{"formula": "Ga7AlO12", "sg": "P-1", "xc": "r²SCAN+rVV10", "elongation of the Wulff shape": 1.19, "equilibrium morphology flatness": 1.359, "area fraction of the dominant facet family in the Wulff shape [%]": 40, "mean surface energy of the equilibrium morphology [J m⁻²]": 1.18, "nanoparticle formation energy (size 5 nm) [eV atom⁻¹]": -2.187, "degree of sphericity of the equilibrium crystal habit": 0.82}
{"formula": "Sc5BS4", "sg": "I4/m, no. 87", "xc": "DFT-r2SCAN", "elongation of the Wulff shape": 1, "equilibrium morphology flatness": 1.054, "area fraction of the dominant facet family in the Wulff shape [%]": 40, "mean surface energy of the equilibrium morphology [J m⁻²]": 0.83, "nanoparticle formation energy (size 5 nm) [eV atom⁻¹]": -1.742, "degree of sphericity of the equilibrium crystal habit": 0.84}
{"formula": "Hf2PbC", "sg": "P63/mmc", "xc": "DFT-r2SCAN", "elongation of the Wulff shape": 1, "equilibrium morphology flatness": 1.01, "area fraction of the dominant facet family in the Wulff shape [%]": 39, "mean surface energy of the equilibrium morphology [J m⁻²]": 1.597, "nanoparticle formation energy (size 5 nm) [eV atom⁻¹]": -0.496, "degree of sphericity of the equilibrium crystal habit": 0.94}
{"formula": "Al3Nb5", "sg": "I4/mcm, no. 140", "xc": "DFT-r2SCAN", "elongation of the Wulff shape": 1, "equilibrium morphology flatness": 1.02, "area fraction of the dominant facet family in the Wulff shape [%]": 33, "mean surface energy of the equilibrium morphology [J m⁻²]": 2.307, "nanoparticle formation energy (size 5 nm) [eV atom⁻¹]": -0.011, "degree of sphericity of the equilibrium crystal habit": 0.98}